Simulation summary

HfMn₆Ge₆ (space group P6/mmm) was studied in Meep, on r²SCAN, where its wire-grid extinction ratio at 365 nm equals 35.3 dB and its wire-grid transmittance at 365 nm equals 64 %.